1. Si–O bond-breaking reaction of the HF2⁻ anion with the zirconium silicate cluster Si(OH)3-OZr(OH)3 in water, 3 further explicit waters, etchant at 1 mol/L, associative path: r2SCAN-D4/SMD//B3LYP-D4 (remark: this method missed its lab check; the metal has fewer neighbors than in many solids, so may react far more easily than its film; the metal may hold too few waters; forms with a further bridge, which can be much lower, were left out) free energy of activation ΔG_act (25 °C, max. rise from reactants or any prior minimum) 47.0 kJ mol⁻¹, base-10 logarithm of the per-bond Eyring rate in s⁻¹ at 25 °C and an etchant concentration of 1 mol L⁻¹ 4.6
2. monoclinic HfO2 (#14), Tc replacing Hf, in its lowest form at each charge: DD-r2SCAN (remark: the supercell may bias an open shell's anisotropy; not checked against measurements) minimum principal component of the elastic dipole tensor, charge state -1, Fermi level at the valence band maximum (positive for expansion) -5.0 eV, elastic dipole P_mid (intermediate eigenvalue, positive for outward expansion of the crystal), charge -1, E_F = VBM 2.3 eV, P_1 in the -1 charge state for E_F = E_v (elastic dipole principal values ordered P_1 ≥ P_2 ≥ P_3, positive for dilatation of the crystal) 6.1 eV